Simulation summary

Calculations on the magnesium vacancy (V_{Mg}) in orthorhombic MgSn2O3 in Pnma, no. 62 with r2SCAN with HSE06 band edges yield an acceptor ionization energy (0/-) of 0.04 eV, a (0/-) CTL below the CBM of 1.59 eV, a (-/2-) CTL above the VBM of 0.15 eV and a (-/2-) CTL below the CBM of 1.47 eV.
With HSE06 on a learned potential's paths, we obtain for fluorine vacancy migration in monoclinic RbThSe2F in P21/m, no. 11 (ion charge: -1, path: the easiest) a migration energy of 0.95 eV.
With PBE0, we obtain for a vacancy of N next to interstitial H in Si2N2O in Cmc21 (remark: v_N–H_i(0) can rearrange into a lower defect; v_N–H_i can rearrange into a lower defect) a (2+/0) CTL above the VBM of 2.19 eV and a (0/2-) CTL above the VBM of 5.44 eV.
Calculations on the potassium vacancy (V_{K}) in monoclinic K2(OH)Br in P21/m, no. 11 (site 2e at 0.2 0.25 0.38) with r2SCAN with HSE06 band edges (remark: further charges may be stable) yield an acceptor ionization energy (0/-) of 2.02 eV and a (0/-) CTL below the CBM of 3.15 eV.
Calculations on the (11-1) surface of LuCu2O4 in C2/c (ending in O over O and 3 Cu, from the bulk band edges) with r2SCAN yield a CBM depth below vacuum of 6.4 eV.
Calculations on a configurationally random alloy of (Fe0.125Ga0.875)2O3 in R-3c, no. 167 with r2SCAN+U yield a mixing enthalpy ΔH_mix of 8.3 meV per atom, a mixing enthalpy interaction parameter of 0.191 eV per shared site, a volumetric mass density of 6.29 g/cm3 and a deviation from Vegard's law, (V − V_Vegard)/V_Vegard of 0.2 %.
Calculations on a silicon dopant on an arsenic site (Si_{As}) in monoclinic BeAs2 in C2/c, no. 15 (site 8f at 0.24 0.31 0.25, in the growth that favours it most) with r2SCAN with HSE06 band edges yield an energy of defect formation with the Fermi level at the gap centre of 1.08 eV.
With r2SCAN+rVV10 with HSE06 band edges, we obtain for a magnesium dopant on an indium site (Mg_{In}) in rhombohedral ZnInAsTe in R3m, no. 160 (in the growth that favours it most) a ΔEf(q = 0) with the Fermi energy at the VBM of 0.99 eV and a ΔEf(q = -1) with the Fermi energy at the VBM of 1.03 eV.
With r2SCAN, we obtain for the monoclinic Ba7Ir6O19 (001) surface in C2/m, no. 12 (Ba-terminated, with O beneath) an out-of-plane displacement of outer barium atoms (positive away from the slab centre) of -0.25 Å.
Calculations on the fluorine vacancy (V_{F}) in monoclinic lead fluoride sulfate in C2/c, no. 15 (in the growth that favours it most) with r2SCAN with HSE06 band edges (remark: further charges may be stable) yield a ΔEf(q = +1) with the Fermi energy at the VBM of -1.72 eV, a ΔEf(q = 0) with the Fermi energy at the VBM of 1.71 eV and a ΔEf(q = -1) with the Fermi energy at the VBM of 4.93 eV.
Calculations on a tin dopant on an antimony site (Sn_{Sb}) in orthorhombic BaSbO(BO3) in Pnma, no. 62 with r2SCAN with HSE06 band edges (remark: further charges may be stable) yield a (+/-) CTL above the VBM of 1.64 eV and a (+/-) CTL below the CBM of 3.19 eV.
Calculations on the (001) surface of SrAuSi3 in I4mm (ending in Au over 2 Si) with r2SCAN yield a workfunction of 4.6 eV.
With r2SCAN with HSE06 band edges, we obtain for a sodium antisite on the silver site (Na_{Ag}) in orthorhombic Na4AgF5 in Immm, no. 71 (in the growth that favours it most) (remark: Its formation energy is below zero at every Fermi level, so either the crystal takes up this defect in bulk, or a competing phase that would limit it isn't listed) a ΔEf(q = 0) with the Fermi energy at the VBM of -0.15 eV.
With r2SCAN+rVV10, we obtain for the trigonal YbMg2Bi2 (10-11) surface in P-3m1, no. 164 (Mg-terminated, with Bi beneath) a direction-averaged surface stress (tensile positive) of 0.4 N/m.
With r2SCAN, we obtain for the tetragonal YPt2Ge2 (001) surface in P4/nmm, no. 129 (Y-terminated, with Pt beneath and, on the other side, Ge-terminated, with 2 Pt beneath) a surface energy γ̄ (mean of top and bottom surfaces) of 1.46 J/m² and a mean tensile surface stress averaged over in-plane directions of 0.6 N/m.
Calculations on a random alloy of BaYLaPdO5 in P4/mbm with r2SCAN yield a mixing enthalpy ΔH_mix of 12.3 meV per atom, a mixing enthalpy interaction parameter of 0.221 eV per shared site, a volumetric mass density of 6.89 g/cm3 and a deviation from Vegard's law, (V − V_Vegard)/V_Vegard of 0.2 %.
Calculations on the complex formed by an yttrium dopant on a zirconium site and an yttrium dopant on a zirconium site (Y_{Zr}–Y_{Zr}) in monoclinic HZO in Pc, no. 7 (an ordered alloy) with HSE06 (remark: the host may rearrange around Y_Zr–Y_Zr(+1); the host may rearrange around Y_Zr(+1)) yield a binding energy (energy released on pairing) for Y_{Zr}[0] + Y_{Zr}[+] -> (Y_{Zr}-Y_{Zr})[+] of 0.90 eV.
With r2SCAN, we obtain for the cubic YCu3O4 (110) surface in Pm-3n, no. 223 (CuO2-terminated, with Cu beneath) a workfunction of 6.2 eV.
Calculations on the paralstonite barium calcium carbonate (10-10) surface (O-terminated, with O and Ca beneath, from the bulk band edges) with r2SCAN yield an E_vac − E_VBM of 6.5 eV.
With DD-RSH-CAM, we obtain for interstitial H in Al2Si2O7 in C2/c a (+/-) CTL above the VBM of 6.94 eV and a (+/-) CTL below the CBM of 2.75 eV.
Calculations on the (0001) surface of TaSe2 in P-6m2 (ending in Se over Ta, Se, Se, Ta, Se, Se and Ta) with r2SCAN+rVV10 yield a surface energy γ̄ (mean of top and bottom surfaces) of 0.19 J/m², a cleavage energy per unit area of 24.1 meV Å⁻² and a mean tensile surface stress averaged over in-plane directions of 0.0 N/m.
With r2SCAN, we obtain for the chalcopyrite-type CuPN2 (102) surface (N-terminated, with Cu2P2N2 beneath) a direction-averaged surface stress (tensile positive) of 0.9 N/m.
With r2SCAN, we obtain for monoclinic Sc5Se6 in C2/m, no. 12 a formation energy of -1.9 eV per atom.
With r2SCAN, we obtain for the cubic RhSbS (100) surface in P213, no. 198 (SbS-terminated, with Rh beneath) an out-of-plane displacement of outer sulfur atoms (positive away from the slab centre) of -0.13 Å and an out-of-plane displacement of outer antimony atoms (positive away from the slab centre) of 0.01 Å.
With r2SCAN, we obtain for the (100) surface of L12 LaSn3 in Pm-3m (ending in half a plane of Sn over LaSn) a workfunction of 4.4 eV.
Calculations on the cubic LuNi4Au (111) surface in F-43m, no. 216 (Au-terminated, with Ni beneath and, on the other side, terminated by 3 Ni, with Lu beneath) with r2SCAN yield a surface energy γ̄ (mean of top and bottom surfaces) of 1.92 J/m² and a mean tensile surface stress averaged over in-plane directions of 1.1 N/m.
Calculations on a tin antisite on the magnesium site (Sn_{Mg}) in tetragonal Cu2MgSnTe4 in I-42m, no. 121 with r2SCAN+rVV10 with HSE06 band edges (remark: further charges may be stable) yield a (2+/+) CTL above the VBM of 0.28 eV, a (2+/+) CTL below the CBM of 0.65 eV, a (+/0) CTL above the VBM of 0.56 eV and a donor ionization energy (+/0) of 0.38 eV.
Calculations on the barium vacancy (V_{Ba}) in hexagonal Ba3(BO3)As in P63/mmc, no. 194 (site 4f at 1/3 2/3 0.6, in the growth that favours it most) with r2SCAN with HSE06 band edges (remark: further charges may be stable) yield a ΔEf(q = -1) with the Fermi energy at the VBM of 2.26 eV and a ΔEf(q = -2) with the Fermi energy at the VBM of 2.87 eV.
Calculations on a neutral Os vacancy in Zr5Os4Ag in P4/mmm (site 2h at 0.5 0.5 0.1, Os-rich) with r2SCAN yield an E_f (unrelaxed) of 1.86 eV and a ΔM_tot of 0.0 Bohr magnetons.
With r2SCAN with HSE06 band edges, we obtain for Rh vacancy in Pa3Rh3Sb4 in I-43d (remark: further charges may be stable) a zero-phonon line for hole capture in charge state 0 of 0.56 eV, a Franck-Condon shift dFC for capture of a hole by a center of charge 0 of 0.05 eV, an emission maximum assuming radiative hole capture by a center of charge 0 of 0.50 eV and a spectral width of the emission at T = 300 K (h⁺ capture, initial q = 0) of 0.12 eV.
Calculations on the orthorhombic stannous sulfate (100) surface in Pnma, no. 62 (terminated by O (out of SO), with S (out of SO) and 2 O beneath) with r2SCAN+rVV10 yield a surface energy γ of 0.4 J/m².
With r2SCAN with HSE06 band edges, we obtain for Sn on Sb's site in Ti2FePtSb2 in I-42d an unpaired electron count at charge 0 of 1 and an unpaired electron count at charge -1 of 0.00.